Calculated properties

monoclinic C14H15ClN2 (P2_1) | r2SCAN+rVV10 | C 2p electron count per atom (filled states): 2.8 | centroid of the occupied C 2p PDOS (E_VBM = 0): -5.25 eV | H 1s electron count per atom (filled states): 0.7 | centroid of the occupied H 1s PDOS (E_VBM = 0): -5.67 eV | N 2p electron count per atom (filled states): 3.6 | centroid of the occupied N 2p PDOS (E_VBM = 0): -4.75 eV
trigonal CsKWF6 (P-31c) | r2SCAN+U | F 2p electron count per atom (filled states): 5.6 | centroid of the occupied F 2p PDOS (E_VBM = 0): -4.87 eV
orthorhombic IrSi2 (Cmce) | r2SCAN | Ir 5d electron count per atom (filled states): 8.1 | centre of gravity of the occupied Ir 5d states with respect to the Fermi energy: -4.08 eV | Si 3p electron count per atom (filled states): 2.7 | centre of gravity of the occupied Si 3p states with respect to the Fermi energy: -4.66 eV
tetragonal Zr4CoZn3 (P4/mmm) | r2SCAN | Zr 4d electron count per atom (filled states): 3.5 | centre of gravity of the occupied Zr 4d states with respect to the Fermi energy: -1.74 eV | Co 3d electron count per atom (filled states): 7.7 | centre of gravity of the occupied Co 3d states with respect to the Fermi energy: -2.35 eV | Zn 3d electron count per atom (filled states): 9.9 | centre of gravity of the occupied Zn 3d states with respect to the Fermi energy: -7.22 eV